Simulation summary

HSE06 run on SnGeO4 (space group Cmmm) finished: calculated min. direct gap = 3.06 eV, calculated energy gap including spin-orbit interaction = 3.06 eV, volumetric mass density = 6.66 g/cc, energy relative to competing phases = 51 meV per atom
r2SCAN run on MgPdTe (space group F-43m) finished: mean atomic volume = 21.4 Å³ per atom
r2SCAN+rVV10 run on Sn8Zn3Cd4NiSb16 (space group I-4) finished: rigidity modulus = 19 GPa, elastic modulus = 51 GPa
G0W0 from r2SCAN (with r2SCAN's spin-orbit coupling added) run on SnAu2SrS4 (space group C222_1) finished: minimum vertical band gap from one-shot GW with spin-orbit coupling = 2.06 eV, calculated Eg,dir − Eg (G0W0+SOC) = 0.44 eV
r2SCAN run on In3TlS5 (space group C2/m) finished: net spin moment = 0.00 μB/atom
r2SCAN+rVV10 run on AgZr2 (space group I4/mmm) finished: equilibrium crystal shape (ECS) elongation = 1, equilibrium crystal shape (ECS) flatness = 1.18, area fraction of the dominant facet family in the Wulff shape = 38 %, ⟨γ⟩_Wulff = 1.90 J m⁻², energy of formation for a particle 5 nanometres in size = 0.217 eV/atom, Wulff shape sphericity Ψ = 0.96
r2SCAN+rVV10 run on AlKTe2 (space group I4/mcm) finished: E_form = -0.95 eV/atom
r2SCAN+rVV10 run on Ti3Si2 (space group P4/mbm) finished: net spin moment = 0.00 μB/atom
r2SCAN run on InLa2O2 (space group I4/mmm) finished: volumetric mass density = 5.93 g/cc, energy relative to competing phases = 20 meV per atom, E_coh per atom = 5.85 eV/atom
r2SCAN+rVV10 run on Au2Th (space group P6/mmm), (10-11) surface finished: work function = 3.66 eV
r2SCAN run on Ce4Sb3 (space group I-43d) (remark: the magnetic order is undecided) finished: net spin moment = 0.99 μB/atom
r2SCAN run on SnAu2K (space group Pnma), (100) surface finished: γ_surf = 0.38 J m⁻²
r2SCAN run on Ca7GeRu16O48 (space group Cm) finished: net spin moment = 0.00 μB/atom
r2SCAN run on Ti9C2N4 (space group P-3c1) finished: net spin moment = 0.00 μB/atom
PBEsol run on ZnZr8Hf2Sb5 (space group I422) finished: bulk modulus = 125 GPa
r2SCAN run on La6As5Se (space group C2/m) finished: bulk modulus = 71 GPa